First-principles data

Task: estimate the r2SCAN result for LuBi$_2$O$_4$Cl in P4/mmm.
Answer: energy above the ground-state hull 0.0 meV per atom, E$_{coh}$ per atom 4.90 eV per atom, D$_{calc}$ 8.76 g/cc and DFT+SOC formation energy -2.099 eV per atom

Q: What does r2SCAN give for magnesium dicarbide in P4$_2$/mnm?
A: The volume is 12.7 Å^3/atom.